DFT results

- gas-phase atomization of CoI to Co + I: r2SCAN-D4//ωB97X-D3(BJ) (remark: not checked against measurements; includes a large, rough spin-orbit shift) bond dissociation energy D_0 2.80 eV